Computed values

We ran PET-OMat-S (machine-learned potential) on TiV5S6 (P-31m) (remark: doubtful: the cell and its end members may not have kept one structure) and found that its alloy formation enthalpy from the P63/mmc parent compounds TiS and VS is 7.051 meV atom⁻¹. When S2TiV (P-31m) is calculated with TPSS (remark: doubtful: it includes the strain energy of another functional's geometry), the alloy formation enthalpy from the P63/mmc parent compounds TiS and VS is 9.464 meV atom⁻¹.